Simulation summary

Within RPBE on r²SCAN+rVV10 geometries, a shorted capacitor of polar (Pca21) ZrO2 (001) between W(110) electrodes (8 cation planes thick, bcc W strained to fit the film, abrupt single-domain model, polarization counted from cubic fluorite, with 1/2 H added for each outermost cation at its top interface, polarized toward the top interface) (remark: not checked against measurements; includes any change in the interface's reconstruction) is found to have a change in total energy upon H addition to the stoichiometric interface, vs. H₂ at 0 K, uncorrected of -0.41 eV per H added.

Within DFT-PBEsol, an isolated Mg atom adsorbed at the B-type ledge of Ir(111) (triangular microfacet geometry) is found to have an energy at the lower step edge relative to the terrace of -0.711 eV.

Sc on Sn's site in rutile SnO2 [P42/mnm] (charge +1, spin 1, about C2v symmetry, nucleus: Sn with 6 O at 2.04 to 2.07 Å, 4.73 Å from the atom with the most spin, mean of 2 alike) was studied in r²SCAN on HSE06 geometries, where its ∫(ρ↑ − ρ↓) dV over the atom's Voronoi cell equals -0.001 electrons.

Hf_C in cubic diamond (carbon) (charge state +1, total spin 1/2, point group approx. Cs) was studied in PBEsol on HSE06 geometries, where its total spin population on the C atoms equals 0.87 electrons and its total spin population on the Hf atoms equals 0.13 electrons.

Within DFT-r2SCAN, the V_Ti–Ar complex in titanium trialuminide [I4/mmm] (Ar coordinated by 12 Al) is found to have a q_Bader(Ar) of -0.39 e and an argon atomic volume V from Bader partitioning of 17.5 Å^3.

Within DFT-PBEsol, the band of the wag of AsH2 bonded to Si (one mode per cell) at the reacting site after the step AsH3(g) → AsH2* + H* (at two bonded surface atoms (bare Si and bare Si)) on otherwise H-covered Si(110) (1.3 nm² cell) (remark: not checked against measurements; the product may have lower forms) is found to have an IR intensity per cell with the field normal to the surface of 3.3 km/mol.

silicon carbide [P6₃mc] (6H, uniaxial tensile stress along [10-10]) was studied in DFT-r2SCAN, where its transverse strain perpendicular to the loading direction and to [-12-10] at 15% tensile strain equals -1.1 %, its transverse strain perpendicular to the loading direction and to [-12-10] at 17.5% tensile strain equals -1.1 %, its transverse strain perpendicular to the loading direction and to [-12-10] at 18.8% tensile strain equals -1.1 % and its transverse strain perpendicular to the loading direction and to [-12-10] at 20% tensile strain equals -1.1 %.

Within LAK on r²SCAN geometries, an O atom (bonded to 2 In and 2 Zn; to 1 In and 3 Zn without the defect; 2.29 Å from the defect) at an O vacancy with one H 2.7 Å away (charge -1; as H on metal; the missing O was bonded to 1 In and 3 Zn; the metals nearest to the vacant site are Zn at 1.6 Å, Zn at 1.8 Å, In at 2.0 Å, Zn at 2.2 Å and Zn at 3.1 Å) in amorphous mixed oxide of indium, gallium and zinc in the atomic proportions 5:1:6 (remark: such values missed their lab check; a learned potential made the glass; it may ionize in a larger cell; metals trap two of the electrons, and in HSE06 such forms are almost never as stable as charge +1) is found to have a ¹⁷O quadrupole coupling constant (C_Q) of 2.99 MHz.

the reaction AlH(CH3)2* → Al(CH3)2* + H* on Al-terminated RuAl(100) precovered with 11.2 CO per nm² (1.07 nm² cell) was studied in rev-vdW-DF2 (remark: this method missed its lab check on clean surfaces' barriers; the layer rearranges into a higher form than its reference, and a lower one may exist; an adsorbed state may be short-lived; the surface itself rearranges), where its transition-state energy relative to the separately adsorbed products equals 0.94 eV.

Within DFT-PBEsol, a single Cr atom adsorbed at an A-type, square-microfaceted step of Ru(0001) (remark: functionals disagree on its spin) is found to have a closest Ru contact distance at the base of the step of 2.37 Å, a Bader charge at the foot of the step of 0.62 e and a magnitude of the Hirshfeld-partitioned spin moment at the step foot of 2.21 μ_B.

The etch step (*Ge)2(*GeH)Ge(OCH3) + H2O(g) → (*Ge)2Ge(OCH3)(OH) + *GeH2 (H2O breaking the Ge-Ge dimer bond) on H-terminated Ge(100)-(2×1) (one H per dimer atom) (1.28 nm² slab model) was studied in r²SCAN+rVV10, where its change in zero-point energy from the adsorbed reactant to the transition state equals -0.03 eV, its ΔE_ZPE of the transition state vs. separated reactants equals 0.04 eV, its ZPE correction to E_ads (before reaction) equals 0.07 eV and its vibrational zero-point correction to the product energy with respect to the infinitely separated reactants equals -0.01 eV.

Within LDA on r²SCAN+rVV10 geometries, a shorted capacitor of polar (Pca21) Hf0.5Zr0.5O2 (001) between Rh(110) electrodes (8 cation planes thick, ordered alloy, fcc Rh strained to fit the film, abrupt single-domain model, polarization counted from cubic fluorite, polarized from bottom to top, with one O moved from the film's outermost layer into the electrode at the bottom interface, one per 79 Å², neutral cell) (remark: the same calculation in r2SCAN+rVV10 missed its lab check; an electrode reconstructed; the defect may be spread over several sites) is found to have an energy cost of moving the O atom from the film into the electrode of 2.85 eV.